DFT results

HSEsol gives LaRh (space group No. 63) a heat of formation of -0.85 eV per atom. Experimentally, it has a formation enthalpy of -113 kJ/mol (298 K, high temperature calorimetry).

HSEsol predicts that Heusler Ru2TiSi has a cell volume per atom of 12.8 Å3/atom.